How well do first-principles methods describe V2C (P-3m1)?

Density: lab: 5.75 g/cm³ (Mo2C type, x-ray) | calculated: PBEsol 5.96 g/cm³; r2SCAN+D4 5.9 g/cm³; PBE 5.747 g/cm³; r2SCAN+rVV10 5.9 g/cm³; r2SCAN 5.86 g/cm³
Lattice constant a: lab: 2.906 Å (Mo2C type, pseudohexagonal); 2.9 Å (Mo2C type) | calculated: PBE 2.888 Å; PBEsol 2.86 Å; r2SCAN 2.877 Å
Lattice constant c: lab: 4.587 Å (Mo2C type) | calculated: PBE 4.523 Å; PBEsol 4.479 Å; r2SCAN 4.502 Å